First-principles data

Crystal & Symmetry & Method & Calculated band gap [eV] \\
\hline
Mg$_2$Al & P$\bar{6}$2m & r2SCAN meta-GGA & 0.00 \\